Calculated properties

compound & symmetry & system & functional & result \\
\hline
TaInS2 & P-6m2 & +0.5% [1-100] uniaxial strain & AM05 & density of states within about 0.2 eV of the Fermi energy 0.313 states/eV per atom; average band velocity magnitude at E_F 5.097 10⁵ m/s \\
HfFeCoNi & Pmm2 & - & MACE-MPA-0 (machine-learned potential) & min. optical phonon freq. at Γ (imag. as negative) 112.4 cm-1 \\
ordered In0.5Ga0.5Se & R3m & - & PBE+D3(BJ) & a-axis length 3.896 Å; c-axis length 24.38 Å; calculated density 5.323 g/cm³; average nearest-neighbour interatomic distance 2.571 Å \\
NiAuAg6In4 & Cm & - & DFT-LDA & volume per atom 17.2 Å^3/atom \\